{"formula": "Sc5Si3", "sg": "P63/mcm", "case": "Mo substituting for Sc (15-fold site), 1 in 20", "xc": "r²SCAN+SOC", "remark": "doubtful: it includes the strain energy of another functional's geometry", "ΔE_sub [eV]": 1.47}
{"formula": "wolframite-type scandium orthotantalate", "case": "Lu_Sc, 1 of 4 replaced", "xc": "r²SCAN+D3(BJ)-ATM", "ΔE_sub [eV]": -0.10}
{"formula": "WRh3", "sg": "P63/mmc", "case": "Ta substituting for W, 1 in 6", "xc": "PET-OMAD-S (machine-learned potential)", "ΔE_sub [eV]": -1.34}
{"formula": "trigonal barium bismuth oxide (BaBi₂O₆)", "sg": "P3̄1m", "case": "S_O, 1 of 18 replaced", "xc": "DFT-PBEsol", "ΔE_sub [eV]": 1.82}
{"formula": "rhombohedral Ta₄W₃ intermetallic", "sg": "R3̄m", "case": "Zr_Ta (next to 4 Ta and 4 W), 1 of 16 replaced", "xc": "DFT (LDA)", "remark": "doubtful: it includes the strain energy of another functional's geometry", "ΔE_sub [eV]": 0.71}
{"formula": "HfMoGa6", "sg": "P4/mmm", "case": "Ta substituting for Hf, 1 in 4", "xc": "r²SCAN+D3(BJ)", "ΔE_sub [eV]": 0.90}
{"formula": "B-Nb2O5", "sg": "C2/c", "case": "Al substituting for Nb, 1 in 8", "xc": "DFT-r2SCAN", "ΔE_sub [eV]": 4.49}
{"formula": "orthorhombic calcium tin oxide (Ca₃Sn₂O₇)", "sg": "Cmc2₁", "case": "S_O (next to 2 Ca and 2 Sn), 1 of 14 replaced", "xc": "DFT-PBEsol", "ΔE_sub [eV]": 3.18}
{"formula": "cubic HfAuIn intermetallic", "sg": "F4̄3m", "case": "Ag_Au, 1 of 16 replaced", "xc": "MS0", "remark": "doubtful: it includes the strain energy of another functional's geometry", "ΔE_sub [eV]": 1.50}
{"formula": "orthorhombic Al₃As₂Ga₃Sb₄", "sg": "Pmm2", "case": "C_As, 1 of 8 replaced", "xc": "DFT (LDA)", "remark": "doubtful: it includes the strain energy of another functional's geometry", "ΔE_sub [eV]": 2.23}
{"formula": "ScAgSe2", "sg": "R3m", "case": "As substituting for Se (6-fold site), 1 in 14", "xc": "BEEF-vdW", "remark": "doubtful: it includes the strain energy of another functional's geometry", "ΔE_sub [eV]": 1.66}
{"formula": "orthorhombic Pt₅Al₃ intermetallic", "sg": "Pbam", "case": "Ni_Al (next to 2 Al and 10 Pt), 1 of 12 replaced", "xc": "r²SCAN+rVV10", "ΔE_sub [eV]": 1.99}
{"formula": "Sn2Si3", "sg": "Cm", "case": "As substituting for Sn (site 1 of 4), 1 in 12", "xc": "r²SCAN+SOC", "remark": "doubtful: it includes the strain energy of another functional's geometry", "ΔE_sub [eV]": 0.49}
{"formula": "SrSnF6", "sg": "R-3", "case": "Al substituting for Sn, 1 in 4", "xc": "DFT-r2SCAN", "remark": "doubtful: the run may have ended in a false, metastable or unconverged electronic or spin state", "ΔE_sub [eV]": -0.45}
{"formula": "trigonal ScZnIn intermetallic", "sg": "P31m", "case": "Ag_Zn (next to 3 In and 6 Sc), 1 of 9 replaced", "xc": "DFT-r2SCAN", "ΔE_sub [eV]": 0.09}
{"formula": "tetragonal strontium ruthenium platinum germanide (Sr₂RuPt₃Ge₄)", "sg": "P4̄m2", "case": "Au_Pt (4-fold site), 1 of 9 replaced", "xc": "SOGGA11", "ΔE_sub [eV]": 1.04}
{"formula": "tetragonal NbPt₉Ga₂ intermetallic", "sg": "P4/mmm", "case": "Si_Ga, 1 of 4 replaced", "xc": "DFT-HSE06", "ΔE_sub [eV]": 0.32}
{"formula": "In4P2AsSb", "sg": "Cm", "case": "Si substituting for P (site 3 of 4), 1 in 8", "xc": "DFT-HSE06", "ΔE_sub [eV]": 1.79}
{"formula": "tetragonal titanium selenide (Ti₅Se₄)", "sg": "I4/m", "case": "Hf_Ti (7-fold site), 1 of 15 replaced", "xc": "optB88-vdW", "remark": "doubtful: it includes the strain energy of another functional's geometry", "ΔE_sub [eV]": 0.33}
{"formula": "cubic titanium rhodium boride (Ti₂Rh₆B)", "sg": "Fm3̄m", "case": "Ta_Ti, 1 of 8 replaced", "xc": "r²SCAN+SOC", "ΔE_sub [eV]": 0.33}
{"formula": "Nb3Te4", "sg": "P63/m", "case": "Na substituting for Nb, 1 in 18", "xc": "DFT-PBEsol", "ΔE_sub [eV]": 0.83}
{"formula": "Sc2IrPd3Si4", "sg": "C222", "case": "In substituting for Pd (4-fold site), 1 in 9", "xc": "DFT-r2SCAN", "remark": "doubtful", "ΔE_sub [eV]": 2.44}
{"formula": "monoclinic gallium aluminum phosphide (GaAlP₂)", "sg": "C2", "case": "Pb_Ga (site 3 of 3), 1 of 9 replaced", "xc": "SOGGA", "remark": "doubtful: it includes the strain energy of another functional's geometry", "ΔE_sub [eV]": 2.17}
{"formula": "cubic tungsten manganese silicide (WMn₂Si)", "sg": "Fm3̄m", "case": "Ta_W, 1 of 8 replaced", "xc": "DFT-HSE06", "ΔE_sub [eV]": -0.34}